Calculated properties

Within r²SCAN+rVV10, the etch step *AlF + HF(g) → *AlF-F + H (on 1 O) (HF splitting its H-F bond; once the site has reacted with 1 HF) on bare α-Al2O3(0001) (1.37 nm² cell) is found to have a length of the new Al-F bond in the product of 1.73 Å.